Calculated properties

Mg₂Se₄TeZn₃ [Imm2, orthorhombic], at 8 GPa | TPSSh | calculated direct gap Eg,dir: 2.524 eV
Hf₃SSe₅ [P3m1, trigonal], at 2 GPa | r2SCAN+D3(BJ) | volume: 23 Å^3/atom
AsCa₄OSb [I4mm, tetragonal], +0.8% biaxial strain in the (100) plane | HSE12s | calculated direct gap Eg,dir: 2.009 eV
AsGePZn [I2₁2₁2₁, orthorhombic] | PET-OMAD-S (machine-learned potential) | volume: 21 Å^3/atom
RaSe₃Sr₂ [P3̄m1, trigonal] | HSE | calculated direct gap Eg,dir: 3.405 eV
LiAlTe₂ (lithium aluminum telluride) [P3̄m1, trigonal] | PET-OMAD-S (machine-learned potential) | compression modulus: 44 GPa
L10 AuCu [P4/mmm, tetragonal], -1% uniaxial strain along [110] | r²SCAN | electronic density of states near the Fermi level (within about 0.2 eV): 0.286 states/eV per atom | mean magnitude of the group velocity on the Fermi surface: 9.793 10⁵ m/s | energy difference ΔE with respect to the unstrained lattice: 0.293 meV atom⁻¹ | longitudinal stress in uniaxial tension (+) or compression (−): -0.684 GPa
Rh₅Zn [P4/mmm, tetragonal], +1.6% biaxial strain in the (001) plane | r²SCAN | lattice strain Δd/d0 of the (001) planes: -1.909 %
Ag₃Al [Imm2, orthorhombic] | EAM (force field) | volume: 17 Å^3/atom
AlBGa₂Sb₄ [R3m, rhombohedral] | GGA-PBEsol | elastic tensor component C33: 129.3 GPa | elastic tensor component C44: 30.49 GPa | Poisson's ratio (Voigt–Reuss–Hill average): 0.260 | theoretical Vickers hardness (Hv, empirical model): 5.110 GPa | longitudinal wave velocity of the polycrystalline aggregate: 4.431 km/s | shear sound speed (polycrystalline): 2.523 km/s
SrCaCl2 [R-3m] | r²SCAN | volume: 37 Å^3/atom
Hg₂MgSe₄Zn [R3m, rhombohedral], +0.8% uniaxial strain along [0001] | DFT-LDA | energy difference ΔE with respect to the unstrained lattice: 0.339 meV atom⁻¹ | longitudinal stress in uniaxial tension (+) or compression (−): 0.529 GPa
Pb2Zn2BiSbF2 [P4mm] | PET-MAD-S 1.6 (machine-learned potential) | formation enthalpy: -0.9 eV per atom
Cd2SSe [I41/amd], -1.5% biaxial strain in the (001) plane | r²SCAN (remark: without LO-TO splitting) | maximum zone-center phonon frequency (no LO-TO splitting): 232 1/cm
Ge₂La₂TiZr [Immm, orthorhombic] | r²SCAN | ρ_calc: 6.378 g cm⁻³ | mean nearest-neighbor separation: 2.924 Å | unit-cell parameter a: 4.118 Å | b-axis lattice constant: 4.325 Å | unit cell dimension c: 16.43 Å | average nearest-neighbor distance at the 8-coordinate Ti site: 2.888 Å
PbO₂ (lead dioxide) [C2/m, monoclinic] | WC | electronic density of states near the Fermi level (within about 0.2 eV): 0.142 states/eV per atom